DFT results

Task: estimate the r2SCAN result for Ca$_{2}$Y$_{2}$CuAu$_{3}$Si$_{4}$ (P-3m1).
Answer: calculated band gap 0.00 eV

Q: What does revTPSS give for KMo$_{5}$SeS$_{9}$ (P-1)?
A: The calculated band gap is 0.00 eV.

Q: What does r2SCAN give for V6ReFe (I4/mmm)?
A: The calculated band gap is 0.00 eV.

Task: estimate the r2SCAN+U result for Zn$_{11}$Fe$_{6}$Ti$_{6}$O$_{32}$ (R32).
Answer: calculated band gap 2.23 eV